First-principles data

Q: What does HSE give for tetragonal MoRh₆Ga in P4/mmm?
A: The lowest Γ-point phonon frequency excluding acoustic modes (imaginary reported as negative) is 117.4 cm-1.

Task: estimate the r²SCAN result for Au3NbTe4 in P-42m.
Answer: average volume per atom 28.8 A^3/atom